Simulation summary

The (103) face of ZrPd2 (I4/mmm) was studied in r2SCAN, where its work function equals 4.05 eV. Within r2SCAN, Ti6N (P-31m) is found to have a formation energy of -0.61 eV/atom. Within r2SCAN+rVV10, In2GaP3 (I-4m2) is found to have a volume of 23.6 Å³/atom. Within r2SCAN, the (111) face of Nb6RhAu (Pm-3) is found to have a work function of 3.86 eV. Sc11Ni4Cu9 (P4/mmm) was studied in r2SCAN+rVV10, where its mean surface energy of the equilibrium shape equals 1.66 J/m², its share of the equilibrium shape on its main form of face equals 38 %, its flatness of the equilibrium shape equals 1, its elongation of the equilibrium shape equals 1.02, its sphericity of the equilibrium shape equals 0.93 and its formation energy of a 5 nm particle equals -0.104 eV per atom. Within HSE06, Y4PtS2 (Cmcm) is found to have a calculated band gap of 0.00 eV. Within the study of doping limits (r2SCAN, against HSE06's band edges), In5As3Se3 (Cm) is found to have a p-type doping limit above the valence-band top of 1.08 eV, a n-type doping limit below the conduction-band bottom of -0.40 eV and a lower doping limit of -0.40 eV. Within r2SCAN, the (201) face of B20 MnSi is found to have a work function of 4.42 eV.